{"compound": "HI* → H* + I* on CH2CHCH2-precovered Rh(111) (3.0 CH2CHCH2/nm²)", "system": "in-plane cell area 1.01 nm²", "method": "RPBE//rev-vdW-DF2", "remark": "the saddle is mainly another motion than the bond's breaking; the top lies below the separated reactants or products", "activation energy of the reverse reaction from the separately adsorbed products [eV]": 1.77}
{"compound": "otherwise clean (110)-oriented GaSb surface", "system": "reaction C(CH3)3* → H* + CH2C(CH3)2(g) (β-hydride elimination; the group's β H atom goes to a surface Sb atom that is bonded to its site) at two bonded surface atoms (Ga-C(CH3)3 and bare Sb), A = 1.58 nm² per surface cell", "method": "r2SCAN+rVV10", "remark": "not checked against measurements", "reaction energy including product desorption [eV]": 1.38, "ΔE_r to the adsorbed product state, prior to desorption [eV]": 1.28, "desorption energy E_des (gaseous product) [eV]": 0.10}
{"compound": "monoclinic HfO2", "system": "substitutional Lu on the Hf site complexed with substitutional Nb on the Hf site, charge +1, spin 1/2, about C1 symmetry, nucleus: Hf with 7 O at 2.03 to 2.29 Å, 2.14 Å from the atom with the most spin", "method": "DD-PBE0 on HSE06 geometries", "Voronoi atomic spin population ρ [electrons]": -0.014}
{"compound": "amorphous Ga-Zn oxide (Ga:Zn = 1:1)", "system": "Ga atom (with a share of the trapped electrons; neighbours O at 1.89, 1.89 and 1.90 Å; nearest metal Zn at 2.51 Å; 3.22 Å from the defect) at interstitial H (charge -1; as a hydroxyl; nearest metals Zn at 2.5 Å, Ga at 2.5 Å, Zn at 2.5 Å, Ga at 2.6 Å and Ga at 3.0 Å)", "method": "DFT (r2SCAN)", "remark": "a learned potential made the glass; metals trap two of the electrons; includes a lasting rearrangement of the glass", "Δn_s in the atomic sphere relative to the same atom without the defect": 0.06}
{"compound": "gaseous MoH(SH)(CO)5", "method": "ωB97X-D3(BJ)", "dipole moment [D]": 2.11}
{"compound": "reaction NiCp(NO)(g) + 2 Al(CH3)3(g) + H2(g) → NiAl(s) + AlCp(g) + CO(g) + 1/2 N2(g) + 5 CH4(g)", "method": "rev-vdW-DF2", "remark": "this method missed its lab check, putting depositions too far uphill", "ZPE-uncorrected reaction energy (electronic energies only) [eV]": -4.21, "ΔG_rxn (200 °C, each gas at 1 bar) [eV]": -5.79, "ΔG_rxn (300 °C, each gas at 1 bar) [eV]": -6.13, "ΔG_rxn (400 °C, each gas at 1 bar) [eV]": -6.46}
{"compound": "interstitial H atom near the interface of an Al2O3 layer on Si(001)", "system": "0.5 Å into the amorphous Al2O3 from interface 1, the upper (001) face of Si against Al2O3, bonded to 1 O at charge +1, bonded to 1 Al at charge -1", "method": "DFT (r2SCAN)", "remark": "one site in one model; shallow levels aren't counted; its rebonding leaves an atom further out short of a bond; its depth differs with its charge", "most stable defect charge state with the Fermi energy at the top of the silicon valence band [e]": 1, "q at E_F = E_CBM of Si [e]": -1}
{"compound": "Al", "space_group": "Fm-3m", "system": "Al-site S impurity at the 60° dislocation (b = 1/2⟨110⟩), 1/2⟨110⟩(111) slip system, dislocation line along ⟨110⟩, one defect every 8.5 Å along the dislocation", "method": "DFT-PBEsol", "shortest interatomic distance to S at the core [Å]": 2.39, "q_Löwdin(S) at the dislocation core [e]": -0.13, "lowest-energy site to core center distance [Å]": 2.6, "excess Voronoi volume of the lowest-energy site, evaluated in the undecorated dislocation core [%]": 6.3}
{"compound": "the reaction Ni(CH2CHCH2)2* → Ni(CH2CHCH2)(CH2CCH2)* + H* on Si-terminated NiSi2(111) precovered with 5.2 CH2CHCH2 per nm²", "system": "1.15 nm² cell", "method": "optB88-vdW//rev-vdW-DF2", "remark": "the same calculation in rev-vdW-DF2 missed its lab check on clean surfaces' barriers; the surface itself rearranges; it may split as it lands; the layer has a lower arrangement that the search missed; the search may have missed a lower arrangement of the layer", "activation energy from the adsorbed reactant [eV]": 2.72}
{"compound": "cubic Sc2O3", "space_group": "Ia-3", "system": "interstitial Ni", "method": "hybrid DFT (HSE06)", "remark": "a lower state may be missing; a further charge may be stable; a charge may not be stable; the carriers may be the host's own; this method missed its lab check", "highest stable charge state [e]": 4}
{"compound": "TaSi2", "space_group": "P6222", "system": "free-standing 1.13 nm thick (10-11) film, 29 atomic layers, both faces Si-terminated and cut 0.67 Å above the next Si layer, 300 K, current along [1-210]", "method": "DFT (r2SCAN)", "remark": "not checked against measurements", "ballistic electrical conductance per unit width with a rigid -0.2 eV shift of the Fermi level [G₀/nm]": 4.59, "ballistic electrical conductance per unit width with a rigid -0.1 eV shift of the Fermi level [G₀/nm]": 3.78, "ballistic electrical conductance per unit width with a rigid +0.1 eV shift of the Fermi level [G₀/nm]": 3.13, "ballistic electrical conductance per unit width with a rigid +0.2 eV shift of the Fermi level [G₀/nm]": 2.11}
{"compound": "amorphous Al2O3 between TaN(001) electrodes with 4.8 more O per nm²", "system": "F on O's site (2.1 Å into the amorphous Al2O3 from the electrode's outer plane; nearest its centre are F at 0.0 Å, Al at 1.9 Å and Ta at 2.2 Å) in a stack", "method": "PBEsol on r2SCAN geometries", "remark": "atoms' shifts narrowly missed their lab check; one small model of the interface; the stack has a lower, rebuilt form", "defect-induced O 1s BE shift without final-state effects (mean of 2 atoms 2.8 Å from the defect center, higher signed value of the 2 site types there) [eV]": 0.08, "initial-state N 1s BE shift due to the defect for the atom with the lower of 2 distinct values 2.9 Å from its center [eV]": 0.05, "defect-induced initial-state N 1s binding-energy shift for one atom 2.9 Å from the defect center (higher-valued of 2 site types at that distance) [eV]": 0.13, "initial-state O 1s binding energy shift due to the defect, for a single atom 2.9 Å from the defect centre [eV]": 0.10, "initial-state N 1s binding energy shift due to the defect, for a single atom 3.0 Å from the defect centre [eV]": -0.01, "initial-state O 1s binding energy shift due to the defect, for a single atom 3.0 Å from the defect centre [eV]": 0.01}